* CH3N(CH3)CH2CH2NCH3* → CH3N(CH3)CH2CHNCH3* + H* on the Si-terminated CoSi2(111) surface: optB88-vdW//rev-vdW-DF2 (remark: the same calculation in rev-vdW-DF2 missed its lab check) E_TS − E_IS, with the adsorbed reactant as initial state 1.09 eV
* surface reaction CH3* → CH2* + H* on the Al-terminated γ-TiAl(110) surface: optB88-vdW//rev-vdW-DF2 (remark: the same calculation in rev-vdW-DF2 missed its lab check) E_TS − E_IS, with the adsorbed reactant as initial state 0.97 eV
* decomposition of surface-bound NHNH to 2 surface-bound NH fragments on the Rh(111) facet: r2SCAN+rVV10//rev-vdW-DF2 (remark: the same calculation in rev-vdW-DF2 missed its lab check; the slab's lower magnetic state isn't used) E_TS − E_IS, with the adsorbed reactant as initial state 0.79 eV, saddle-point energy with respect to the gaseous reactant -1.47 eV
* splitting of molecularly adsorbed B2 into 2 B adatoms on Al/Sc-terminated Al3Sc(111): RPBE//rev-vdW-DF2 (remark: the surface itself rearranges; an adsorbed atom has sunk below the surface; the saddle has no imaginary mode on a rigid slab) E_TS − E_IS, with the adsorbed reactant as initial state 2.79 eV
* WF5* dissociation to WF4* + F* at the (110) surface of tungsten: rev-vdW-DF2 (remark: this method missed its lab check; the saddle is mainly another motion than the bond's breaking) E_TS − E_IS, with the adsorbed reactant as initial state 0.29 eV
* reaction Mo((CH3)3CN)(N(CH3)2)2* → Mo(N(CH3)2)2* + (CH3)3CN* on Si-terminated hexagonal MoSi2(10-11): rev-vdW-DF2 (remark: this method missed its lab check; the saddle has no imaginary mode on a rigid slab) E_TS − E_IS, with the adsorbed reactant as initial state 0.41 eV
* reaction Ni(CH2CHCH2)(Cp)* → Ni(CH2CHCH)(Cp)* + H* on Si-terminated NiSi2(111): r2SCAN+rVV10//rev-vdW-DF2 (remark: the same calculation in rev-vdW-DF2 missed its lab check) E_TS − E_IS, with the adsorbed reactant as initial state 1.35 eV, saddle-point energy with respect to the gaseous reactant -0.59 eV
* reaction CpH* → (Cp)* + H* on Si-terminated IrSi(011) (axes b < a < c): r2SCAN+rVV10//rev-vdW-DF2 (remark: the same calculation in rev-vdW-DF2 missed its lab check) E_TS − E_IS, with the adsorbed reactant as initial state 1.04 eV, saddle-point energy with respect to the gaseous reactant -1.23 eV
* CH3CCH* dissociation to CH3CC* + H* at the (111) surface of nickel: r2SCAN+rVV10//rev-vdW-DF2 (remark: the same calculation in rev-vdW-DF2 missed its lab check) E_TS − E_IS, with the adsorbed reactant as initial state 1.06 eV, saddle-point energy with respect to the gaseous reactant -1.81 eV
* CH2NC* dissociation into CH2* + CN* on the nitrogen-terminated (10-11) surface of ε-TaN: RPBE//rev-vdW-DF2 E_TS − E_IS, with the adsorbed reactant as initial state 1.01 eV
* SiCl2F2* → SiCl2F* + F* on the Si-terminated C54-TiSi2(111) surface: optB88-vdW//rev-vdW-DF2 (remark: the same calculation in rev-vdW-DF2 missed its lab check; DFT didn't follow the whole path) E_TS − E_IS, with the adsorbed reactant as initial state 0.69 eV, saddle-point energy with respect to the gaseous reactant 0.28 eV
* Rh(CH2CHCH2)2* → Rh(CH2CHCH2)* + CH2CHCH2* on Si-terminated RhSi(011) (MnP-type, b < a < c): optB88-vdW//rev-vdW-DF2 (remark: the same calculation in rev-vdW-DF2 missed its lab check) E_TS − E_IS, with the adsorbed reactant as initial state 0.44 eV
* COOH* dissociation to COH* + O* at the (10-15) surface of ruthenium: rev-vdW-DF2 (remark: this method missed its lab check) E_TS − E_IS, with the adsorbed reactant as initial state 0.97 eV
* the reaction HCO* → CH* + O* on Si-terminated TaSi2(10-12): RPBE//rev-vdW-DF2 E_TS − E_IS, with the adsorbed reactant as initial state 0.25 eV
* reaction HI* → H* + I* on Al/Ni-terminated NiAl(110) precovered with 4.3 I per nm², in-plane cell area 0.94 nm²: RPBE//rev-vdW-DF2 (remark: the reactant is unbound in this method, so this means little) E_TS − E_IS, with the adsorbed reactant as initial state 0.25 eV
* dissociation of cyclo[CH2CHCHCHCH2CHCHCH]* into cyclo[CH2CHCHCHCHCHCHCH]* and H* on the Al-terminated (001) slab of θ-CuAl2: rev-vdW-DF2 (remark: this method missed its lab check) E_TS − E_IS, with the adsorbed reactant as initial state 1.13 eV
* transfer of one oxygen atom from adsorbed IrO(acac) to the Ir(111) surface to leave adsorbed Ir(acac), acac: acetylacetonate: r2SCAN+rVV10//rev-vdW-DF2 (remark: the same calculation in rev-vdW-DF2 missed its lab check) E_TS − E_IS, with the adsorbed reactant as initial state 0.70 eV
* the reaction CHNH2* → CNH2* + H* on Si-terminated tetragonal WSi2(112): rev-vdW-DF2 (remark: this method missed its lab check; the surface itself rearranges) E_TS − E_IS, with the adsorbed reactant as initial state 0.97 eV
* reaction OH* → H* + O* on Sc/Si-terminated ScSi(010) (axes c < a < b): optB88-vdW//rev-vdW-DF2 (remark: the same calculation in rev-vdW-DF2 missed its lab check; the program warned about an electronic state) E_TS − E_IS, with the adsorbed reactant as initial state 1.20 eV
* CH3CHCH2* dissociation to CH2CHCH2* + H* at the (321) surface of molybdenum: rev-vdW-DF2 (remark: this method missed its lab check) E_TS − E_IS, with the adsorbed reactant as initial state 0.36 eV, saddle-point energy with respect to the gaseous reactant -1.41 eV
* the reaction Ti(NH2)Cl2* → Ti(HCl)(NH)Cl* on N/Ti-terminated TiN(100): rev-vdW-DF2 (remark: this method missed its lab check) E_TS − E_IS, with the adsorbed reactant as initial state 2.59 eV
* surface reaction MoO(OH)_ads → MoO_ads + OH_ads on Mo3Si(110), Si termination: RPBE//rev-vdW-DF2 E_TS − E_IS, with the adsorbed reactant as initial state 0.76 eV
* the reaction C2H6* → 2 CH3* on Co/Si-terminated CoSi(100): RPBE//rev-vdW-DF2 (remark: the reactant is unbound in this method, so this means little) E_TS − E_IS, with the adsorbed reactant as initial state 2.42 eV
* the reaction Mo((CH3)3CN)2(N(CH3)2)(NH)* → Mo((CH3)3CN)2(HN(CH3)2)N* on Mo/N-terminated β-Mo2N(001): r2SCAN+rVV10//rev-vdW-DF2 (remark: the same calculation in rev-vdW-DF2 missed its lab check; the program warned about an electronic state; a much lower path may exist) E_TS − E_IS, with the adsorbed reactant as initial state 2.18 eV
* reaction TiCpCl* → TiCl* + (Cp)* on Al-terminated Al3Ti(110): r2SCAN+rVV10//rev-vdW-DF2 (remark: the same calculation in rev-vdW-DF2 missed its lab check; only an estimate, as no saddle converged) E_TS − E_IS, with the adsorbed reactant as initial state 1.54 eV
* CHNH2* → CHNH* + H* on the Si-terminated NbSi2(10-12) surface: r2SCAN+rVV10//rev-vdW-DF2 (remark: the same calculation in rev-vdW-DF2 missed its lab check; the surface itself rearranges) E_TS − E_IS, with the adsorbed reactant as initial state 1.08 eV
* cleavage of a bond to H in SiHOCH(CH2N(CH3)2)(CH3)* forming SiOCH(CH2N(CH3)2)(CH3)* and H* on NiSi(111) terminated by a mixed Ni/Si layer: rev-vdW-DF2 (remark: this method missed its lab check; the surface itself rearranges; the saddle has no imaginary mode on a rigid slab) E_TS − E_IS, with the adsorbed reactant as initial state 0.23 eV
* H loss from CH3CH2CH2CH* to give CH3CH2CH2C* and H* on the Si-terminated (210) facet of TiSi (axis convention b < c < a): RPBE//rev-vdW-DF2 E_TS − E_IS, with the adsorbed reactant as initial state 0.95 eV
* the reaction AlH2(acac)* → AlH2* + acac* on Al/Co-terminated CoAl(110), acac: acetylacetonate: optB88-vdW//rev-vdW-DF2 (remark: the same calculation in rev-vdW-DF2 missed its lab check; a much lower path may exist) E_TS − E_IS, with the adsorbed reactant as initial state 1.94 eV, saddle-point energy with respect to the gaseous reactant -1.43 eV
* AlH(CH3)2F(ads) → AlH(CH3)2(ads) + F(ads) on RhAl(110) with mixed Al/Rh termination: RPBE//rev-vdW-DF2 (remark: a pose with a barely broken bond is lower) E_TS − E_IS, with the adsorbed reactant as initial state 0.76 eV
* elementary step CHC* → CH* + C* on the Ni termination of δ-Ni2Si(100) in the b < a < c cell setting: RPBE//rev-vdW-DF2 E_TS − E_IS, with the adsorbed reactant as initial state 2.00 eV
* AlH(CH3)2F* → AlH(CH3)2* + F* on the Al-terminated Al3Ta(110) surface: rev-vdW-DF2 (remark: this method missed its lab check) E_TS − E_IS, with the adsorbed reactant as initial state 0.60 eV